Computed values

* silicon substituted for carbon near the interface of SiO2 with the (11-20) face of 4H-SiC, 3.7 Å into the 4H-SiC from interface 2, at a site bonded to 4 Si: r2SCAN meta-GGA (remark: one site in one model; includes a wider rearrangement of the stack; not converged with the cell's size; its depth differs with its charge; the same calculation in HSE06 missed its lab check) ε(+4/+3) − E_VBM, 4H-SiC 0.45 eV, ε(+3/+2) − E_VBM, 4H-SiC 0.61 eV, ε(+2/0) − E_VBM, 4H-SiC 1.17 eV